r2SCAN run on MgYZn2Al (I-4m2) finished: density = 4.625 g/cm³, mean distance to the nearest neighbour = 2.639 Å, lattice constant a = 4.195 Å, lattice constant c = 11.05 Å, mean distance from the Al site to its 8 nearest neighbours = 2.795 Å
DSH run on trigonal yttrium scandium indium nitride YSc2In3N6 (P3m1, No. 156) finished: theoretical band gap = 2.47 eV
r2SCAN run on orthorhombic rubidium platinum telluride Rb2PtTe2 (Immm, No. 71) (remark: without LO-TO splitting) finished: top optical phonon = 177 cm⁻¹
r2SCAN run on trigonal platinum telluride PtTe2 (P-3m1, No. 164) (remark: without LO-TO splitting) finished: top optical phonon = 168 cm⁻¹
HSE06 run on orthorhombic ZnCd2S2Te (Imm2, No. 44) finished: lattice constant a = 4.185 Å, lattice constant b = 4.249 Å, lattice constant c = 17.91 Å, density = 5.027 g/cm³, mean distance to the nearest neighbour = 2.526 Å, mean distance from S to its 4 nearest neighbours = 2.527 Å
MS-PBEl run on trigonal Mo6B2Ge (P312, No. 149) finished: volume = 14.9 Å³ per atom
PET-OMAD-S (machine-learned potential) run on tetragonal Mg4PdAl intermetallic (I422, No. 97) finished: lowest optical phonon at the zone centre (negative if imaginary) = 112.2 cm⁻¹
r2SCANh run on AgAuS (P21/m), -2% biaxial strain in the (100) plane finished: theoretical band gap = 0.88 eV